SCAN+rVV10 run on LuNi4Sb4Y3 (P-43m) (remark: doubtful: it includes the strain energy of another functional's geometry) finished: enthalpy of mixing ΔH_mix from the F-43m end members YNiSb and LuNiSb = 2.807 meV per atom